Simulation summary

Q: What does DFT (r2SCAN) give for Sc11Pt4Au9 in Cmmm?
A: The formation energy is -1.0 eV per atom.

Task: estimate the hybrid DFT (HSE06) result for YbThSi2O7 in C2.
Answer: calculated band gap 1.8 eV

Q: What does r2SCAN+rVV10 give for triclinic CoTe2I in P-1, No. 2?
A: The permittivity at 633 nm (ε1) is 5.5 and the permittivity at 633 nm (ε2) is 15.

Q: What does hybrid DFT (HSE06) give for trigonal Rb3LiCa2F9 in P-3m1, No. 164?
A: The calculated band gap is 0.4 eV.

Q: What does DFT (r2SCAN) give for tetragonal CaY2GaN in P4/mmm, No. 123?
A: The field gradient Vzz (Ca) is -6.94 ×10²¹ V/m², the field gradient's asymmetry (Ca) is 0.00, the quadrupole coupling size (Ca) is 6.85 MHz, the highest NQR line (Ca) is 1.47 MHz, the field gradient Vzz (Y) is -17.4 ×10²¹ V/m² and the field gradient's asymmetry (Y) is 0.10.

Q: What does hybrid DFT (HSE06) give for K2Pd3Te4 in Fmmm?
A: The calculated band gap is 0.6 eV.

Q: What does r2SCAN+rVV10 give for orthorhombic Tl3PuBr8 in C222, No. 21?
A: The calculated band gap is 0.0 eV.

Q: What does r2SCAN+rVV10 give for Rb3CmAt6 in C2?
A: The other spins edge below the valence band top is 0.16 eV and the other spins edge above the conduction band bottom is 0.82 eV.

Q: What does r2SCAN+U give for KNiPuF6 in P312?
A: The nearest neighbours (Ni–F) is 2.02 Å, the nearest neighbours (Pu–F) is 2.29 Å and the nearest neighbours (K–F) is 2.68 Å.

Task: estimate the DFT (r2SCAN) result for hexagonal TiSnSe2 in P6_3/mmc, No. 194.
Answer: states at the Fermi level 0.40 per eV per atom

Task: estimate the DFT (r2SCAN) result for Ca2RuPt3Si4 in P-4m2.
Answer: electrons per atom (filled shells, Ru 4d) 7.6, band centre from the Fermi level (filled shells, Ru 4d) -2.54 eV, electrons per atom (filled shells, Pt 5d) 9.0, band centre from the Fermi level (filled shells, Pt 5d) -4.53 eV, electrons per atom (filled shells, Si 3p) 3.0 and band centre from the Fermi level (filled shells, Si 3p) -4.04 eV

Task: estimate the hybrid DFT (HSE06) result for monoclinic TlNF in P2_1/c, No. 14.
Answer: calculated band gap 4.3 eV